DFT results

ωB97X-D3(BJ) run on the gas-phase oxygen transfer Ni(CO)3 + N2O → NiO(CO)3 + N2 finished: Hirshfeld charge on the Ni in the first reactant = -0.04 e, N-O distance (reacting bond in the second reactant) = 1.18 Å, N-O Mayer bond order (reacting bond in the second reactant) = 1.74, Hirshfeld charge on the N at the reaction site in the second reactant = 0.22 e
ωB97X-D3(BJ) run on oxidative addition Ni(PF₃)₃(g) + SiH₂Cl₂(g) → NiH(SiHCl₂)(PF₃)₃(g) finished: Hirshfeld charge on the Ni in the first reactant = -0.19 e, Si-H distance (reacting bond in the second reactant) = 1.47 Å, Si-H Mayer bond order (reacting bond in the second reactant) = 0.94, Hirshfeld charge on the Si in the second reactant = 0.35 e